Simulation summary

DFT-LDA predicts that strontium palladium zinc silicide (SrPdZnSi2) in #119 has a density of states within about 0.2 eV of the Fermi energy of 0.324 states/eV per atom.
GGA-PBE gives ditantalum silicide(101) surface in #140 (d_slab = 3.9 Å) a density of states within about 0.2 eV of the Fermi energy of 0.872 states/eV per atom.